At the DFT-r2SCAN level, monoclinic B3InSb4 (Cm) (remark: without LO-TO splitting) shows a highest optical phonon frequency at Γ of 574 cm^-1. According to DFT-PBEsol, TaNbRu4Ni2 (I4/mmm) has a DOS within ~0.2 eV of EF of 0.838 states/eV per atom. At the DFT-HSE06 level, orthorhombic Cu2La4LiSi4Zn (Imm2) shows a calculated VBM–CBM gap of 0.0 eV. At the N12 level, AgRbK2OI2 (I4mm) (remark: doubtful) shows a direction-averaged hole mass mh (harmonic mean) of 3.245 m0. At the DFT-PBEsol level, tetragonal Ir2NiPt (I-4m2) (-0.75% equibiaxial strain in (001)) (remark: without LO-TO splitting) shows a highest optical phonon frequency at Γ of 227 cm^-1. According to DFT-PBEsol, cubic H6RuSr2 (Fm-3m) (remark: without LO-TO splitting) has a highest optical phonon frequency at Γ of 1776 cm^-1. At the HISS level, orthorhombic Al3TaW2 (Cmmm) (remark: without LO-TO splitting) shows a highest optical phonon frequency at Γ of 354 cm^-1. According to DFT-HSE06, tetragonal InRbS2 (I4/mcm) has a calculated VBM–CBM gap of 3.3 eV. At the DFT-r2SCAN level, tetragonal GeNi (P4/nmm) (-1.5% equibiaxial strain in (110)) shows a lowest optical phonon frequency at Γ (imaginary shown as negative) of 119.3 cm^-1. According to PBEsol+D3, tetragonal In2SSn (I-42d) ([110] axis strained uniaxially by +2.25%) has a ΔE vs. the undeformed cell of 1.903 meV per atom and a uniaxial normal stress (compression negative) of 1.039 GPa. At the MN12-SX level, trigonal BrHgLiS (P3m1) shows a calculated min. direct gap of 1.254 eV. According to mTASK, trigonal AlAs4Ga3 (P3m1) has a calculated min. direct gap of 1.692 eV. Experimentally, Ga0.75Al0.25As (alloy, F-43m) has a band gap of 1.81 eV (film, 300 K, direct, reflectivity). At the DFT-PBEsol level, rhombohedral Al4HgSSb4 (R3m) shows a mean atomic volume of 28 Å3/atom. According to DFT-r2SCAN, Sn3SiGe4 (Amm2) (+0.5% biaxial strain in the (100) plane) has a longest center-to-vertex distance in the Si coordination polyhedron of 2.611 Å and a lattice strain Δd/d0 of the (100) planes of -0.270 %. According to DFT-PBEsol, tetragonal VW3 (I4/mmm) has a mean atomic volume of 15 Å3/atom. At the vdW-DF2 level, In2PdNi (P4/mmm) (remark: without LO-TO splitting) shows a highest optical phonon frequency at Γ of 149 cm^-1. According to DFT-PBEsol, tetragonal CuInSn2 (P4/mmm) has a lowest optical phonon frequency at Γ (imaginary shown as negative) of -50.13 cm^-1. At the r2SCAN+D3(BJ)-ATM level, Fr2LuAgBr6 (Fm-3m) (-0.75% uniaxial strain along [110]) shows a static relative permittivity of 9. According to DD-RSH-CAM, monoclinic AlO4Ta (P2/c) (using the AlVO4 cell parameters) has a calculated VBM–CBM gap of 6.7 eV. According to TASK, LiNbO3-type O3TiZn (R3c) has a calculated VBM–CBM gap of 3.7 eV. Experimentally, O3TiZn (R-3) has a band gap of 3.1 eV. According to DFT-PBEsol, Cs2Rb2BeAsP (R3m) (+0.75% biaxial strain in the (0001) plane) has a ΔE vs. the undeformed cell of 0.441 meV per atom and an avg. in-plane stress (+ = tension) of 0.244 GPa. At the HSE06+BSE level, tetragonal BLi2S4Sc (I-4) shows a binding energy of the lowest zero-momentum exciton of 0.744 eV, an energy of the first bright exciton of 3.076 eV and a BSE refractive index at 589 nm of 2.438. According to TPSS, CsNaZnS2 (I-4m2) has a mean atomic volume of 26 Å3/atom. At the PBE0-1/3+SOC level, monoclinic Pb4Se5Sn (C2/m) (remark: doubtful: differences from other cells or methods may come from unequal k-meshes, smearings or other settings) shows a calculated VBM–CBM gap of 0.7 eV. According to PET-MAD-S 1.6+D3(BJ) (machine-learned potential), rhombohedral Al5As3Sb2 (R3m) has a lowest optical phonon frequency at Γ (imaginary shown as negative) of 41.38 cm^-1. At the r2SCAN+D3(BJ) level, monoclinic AsBa4O14Sb3 (C2/m) (remark: doubtful: it includes the strain energy of another functional's geometry) shows a formation enthalpy of -2.2 eV per atom. At the DFT (LDA) level, tetragonal NiPt2Ta (I-4m2) shows a mean atomic volume of 14 Å3/atom. According to DFT-r2SCAN, trigonal Hg3Se5TeZn3 (P3m1) has a lattice parameter a of 4.214 Å, a unit cell dimension c of 21.02 Å, a density of 6.782 g/cc and a ⟨dNN⟩ of 2.547 Å. According to DFT-PBEsol, Ru2MnGa (Fm-3m) (on the lattice of Co2MnGa) (remark: without LO-TO splitting) has a highest optical phonon frequency at Γ of 321 cm^-1. At the SevenNet-l3i5+D3(BJ) (machine-learned potential) level, orthorhombic O2PdRb2 (Immm) shows a mean atomic volume of 18 Å3/atom. At the SevenNet-l3i5 (machine-learned potential) level, orthorhombic Hf3Mg3Ni5Pd (Cmm2) shows a mean atomic volume of 16 Å3/atom. According to DFT-r2SCAN, rhombohedral CaCl2N2Sr3 (R-3m) has a static relative permittivity of 19.